First-principles data

Compound, Symmetry, Method, Result, observed
ZrO2, C2/m, MACE-MPA-0 (machine-learned potential), formation energy -3.48 eV per atom, "ZrO2 (phase not stated): formation enthalpy -1097.5 kJ/mol, or -3.7916 eV/atom (298 K)"
monoclinic ZrSrSbPO₈, No. 8, PBEsol, volume 15.0 Å³ per atom, -